compound; symmetry; system; method; defect formation energy [eV]
monoclinic TiTaO4; No. 14; neutral vacant titanium site, 36-atom simulation cell, with respect to the elemental phases; r²SCAN; 3.49